First-principles data

When a 2D slab of 2H epsilon-GaSe (1 monolayer) is calculated with PBE+D3(BJ), the electron affinity (EA) is 3.80 eV. In experiments on GaSe (phase not stated), the electron affinity is 3.35 eV. We ran MACE-MPA-0 (machine-learned potential) on Co2AgCu(110) (space group P4mm, tetragonal) (7.6 Å thick film) and found that its surface energy per unit area is 1.45 J/m2. We ran DFT (PBEsol) on KLi3PbO4 (space group P-1, triclinic) and found that its E_form is -1.58 eV/atom. When In2GaAlO6 (space group R3, rhombohedral) is calculated with r²SCAN+rVV10, the calculated largest gap near EF is 2.892 eV and the calculated energy separation between the highest filled and lowest empty states is 2.892 eV.